Calculated properties

Fe2MnGe(110) surface (space group F-43m), 6.0 Å thick by LDA (remark: doubtful: it includes the strain energy of another functional's geometry) → γ_surf 2.60 J/m2
Au5Zn2Al2 (space group C2/m) by PBEsol (remark: without LO-TO splitting) → highest optical phonon frequency at Γ 270 cm^-1
Ag3Pt (space group C2/m) by LDA → N(E) within ~0.2 eV of EF 0.354 states/eV per atom, Fermi velocity averaged over the Fermi surface 8.210 10⁵ m/s
RhLaP(11-20) surface (space group P63/mmc), 4.1 Å thick by r2SCAN → workfunction 3.45 eV
β-indium monoselenide (space group P63/mmc), Fe substitutional on In (Fe_{In}), 1 in every 16 substituted by r2SCAN+rVV10 (remark: doubtful: it includes the strain energy of another functional's geometry) → substitution energy E_sub 1.68 eV
Pd5Ti3 (space group P4/mmm), Cd substitutional on Ti (Cd_{Ti}) (next to 9 Pd and 5 Ti), with 16.7% cadmium by HISS → N(E) within ~0.4 eV of EF 0.420 states/eV per atom
Mg2MnO3 (space group C2/m), Li substituting for Mg, 1 in 8 by GAM → net spin magnetic moment per cell 0.987 Bohr magnetons, maximum spin magnetic moment on a single atom 4.496 Bohr magnetons
Mn3Ti2Si (space group P63/mmc) by PBEsol → lowest q = 0 optical phonon frequency ν_opt (minus sign if imaginary) 143.0 cm^-1
K2CsBr3(010) surface (space group Immm), 13.7 Å thick by TASK → VBM depth below vacuum 6.10 eV
Nb2B3 (space group Cmcm), Zr substituting for Nb (7-fold site), 25% Zr by PBEsol → N(E) within ~0.4 eV of EF 0.264 states/eV per atom
Bi2LiK2Rb3 (space group R-3m) by r2SCAN (remark: doubtful) → hole effective mass (harmonic mean over directions) 1.131 m_e
Al4GaPAs4(010) surface (space group Cm), 4.0 Å thick by PBEsol → calculated energy gap 1.89 eV
Sc2Ga2GeO8 (space group C2/m) by evGW0@PBEsol → calculated largest gap near EF 5.262 eV, calculated energy of the lowest unoccupied state relative to the highest occupied state 5.262 eV
SrCo2Ga2, (100) film, about 10 Å thick, with Sn for the outermost Ga by r2SCAN → net magnetic moment μ 0.51 Bohr magnetons per atom
TiNb2Ta3C6 (space group P-1), neutral C-site vacancy (V_{C}) (next to 2 Nb, 3 Ta and 1 Ti), relative to the pure elements, supercell of 24 atoms by OFR2 (remark: doubtful: it includes the strain energy of another functional's geometry) → E_f 0.74 eV
RhMg2Ca (space group Pnma), neutral Ca-site vacancy (V_{Ca}), 32-atom simulation cell by HSE06 → N(E) within ~0.4 eV of EF 0.384 states/eV per atom